formula & theory & remark & z(Ta) − z(outer atomic plane), charge state q = 0 [angstrom] & net atomic charge of Ta from Bader analysis, charge state 0 [e] & total spin magnetisation (q = -1) [μ_B] & shortest Ta–Se interatomic distance at charge -1 [angstrom] & net atomic charge of Ta from Bader analysis, charge state -1 [e] \\
\hline
Ta_ad on free-standing ML 2H-WSe₂ & DFT-HSE06 & the same atoms are lower as another defect; such sites, shapes and spins missed their lab check & 0.11 & 1.16 & 0.0 & 2.42 & 1.19 \\